{"compound": "CuSbTe", "space_group": "Pmn21", "method": "PBEsol", "polycrystalline P-wave velocity [km s⁻¹]": 3.674, "transverse sound velocity vt of the polycrystalline aggregate [km s⁻¹]": 1.734, "elastic Debye temperature θD [K]": 203.7}
{"compound": "Fe3CoB2", "space_group": "Fmm2", "method": "PBEsol", "polycrystalline P-wave velocity [km s⁻¹]": 7.739, "transverse sound velocity vt of the polycrystalline aggregate [km s⁻¹]": 4.397, "elastic Debye temperature θD [K]": 711.8}